Simulation summary

Compound; Space group; Method; Energy relative to the Pa-3 structure [meV/atom]
MoO2; Fm-3m; MACE-MPA-0 (machine-learned potential); 0.70